Simulation summary

| Crystal | Symmetry | Functional | Remark | Total magnetic moment per atom [μB per atom] |
|---|---|---|---|---|
| NbKBr6 | F-43m | DFT (r2SCAN) | - | 0.00 |
| FeLiF4 | Cmmm | r2SCAN+U | - | 0.00 |
| SnPt2S6 | P-31m | HSE06+D3 | - | 0.00 |
| Al2Ir4MnTi | P4/mmm | r2SCAN+rVV10 | - | 0.62 |
| CrFe2TlO6 | R3 | r2SCAN+U | - | 0.30 |
| Eu2RhPd | P21/m | DFT (r2SCAN) | the magnetic order is undecided | 3.41 |
| Ni3LiSi2O8 | C2/m | hybrid DFT (HSE06) | - | 0.36 |
| iron monoxide | C2/m | r2SCAN+U | - | 0.00 |
| Au2ReBr2Cl4 | P21212 | r2SCAN+rVV10 | - | 0.00 |
| NiNbB | P-62m | DFT (r2SCAN) | - | 0.00 |
| K6Ni5Mn6O23 | P1 | r2SCAN+U | - | 0.00 |
| MoMn2F7 | P-1 | r2SCAN+U | - | 0.00 |
| Al5Ba2 | Cmcm | DFT (r2SCAN) | - | 0.03 |
| lithium aluminum disulfide | I-42d | DFT (PBE) | - | 0.00 |
| LiFe5S8 | P-42m | DFT (r2SCAN) | - | 0.36 |
| KMgCl3 | Pm-3m | DFT (r2SCAN) | - | 0.00 |
| Ba12Ni2Sn3 | I4/mmm | DFT (r2SCAN) | - | 0.00 |
| Pt7Eu3B2 | R-3m | DFT (r2SCAN) | - | 1.73 |
| TiZn2Ba2N4 | P4_2/mcm | r2SCAN+rVV10 | - | 0.00 |
| Mn3Ag2O8 | R3m | r2SCAN+U | - | 0.54 |
| CuBS2 | Pmc21 | DFT (r2SCAN) | - | 0.00 |
| terbium orthoniobate | C2/m | DFT (r2SCAN) | 4f moments left out | 0.00 |
| HfNi5 | P6/mmm | DFT (r2SCAN) | - | 0.26 |
| Ni4Fe3As4 | C2/m | DFT (r2SCAN) | - | 0.00 |